Calculated properties

Zr solute atom at the [1-10]-axis Σ11 symmetric tilt CSL boundary on the (332) plane of fcc Cu, Cu substitutional site, 3.6 Å off the boundary plane, 1 solute/1.20 nm² / r²SCAN (remark: this method missed its lab check) / energy change on moving the solute from a substitutional site in bulk Cu to the segregation site: -0.45 eV